First-principles data

Within SOGGA11, a Bi_Te⁰ center (site 3 of 3) in BiSn4Te5 (R-3m, No. 166) (30-atom host supercell, chemical potentials taken from the elemental phases) (remark: doubtful: it includes the strain energy of another functional's geometry) is found to have a defect formation energy of 0.40 eV.